DFT results

formula & space group & system & functional & result \\
\hline
Cs2AgAuCl6 (cesium silver gold chloride) & I4/mmm & under uniaxial strain of +1.6% in the [001] direction & PBEsol & mean transverse strain ε_trans -0.179 % \\
LaY4Cd5 intermetallic & P4/mmm & - & PBEsol & formation energy from the elements -0.4 eV/atom \\